DFT results

Cr5Rh6Pt in Immm, No. 71 by r2SCAN -> elastic constant (C44) 160 GPa, elastic constant (C55) 158 GPa, elastic constant (C66) 158 GPa
C16H14I2N2 in P21/c by r²SCAN+rVV10 shifted to the HSE06 gap -> refractive index at long wavelengths 1.87, electronic permittivity 3.49, refractive index at 589 nm 1.94, birefringence at long wavelengths 0.209, birefringence at 589 nm 0.222, Abbe number 17